DFT results

PBEsol on rescaled r²SCAN geometries gives cleavage fracture on a (111) plane decorated with Rh_Ir substitutional defects in iridium (Ir) in Fm-3m (Rh coverage 3.91 atoms nm⁻² or 1 per 4 primitive 1×1 cells, no net cell charge, cleavage through a 2.22 Å interlayer gap) (remark: the same calculation in r2SCAN missed its lab check) a change in the relaxed work of separation per Rh atom (its segregation energy from the crystal to the new surface, negative if it embrittles) of -0.02 eV and a relative change in the relaxed work of separation (from the pure crystal's) of -0.2 %.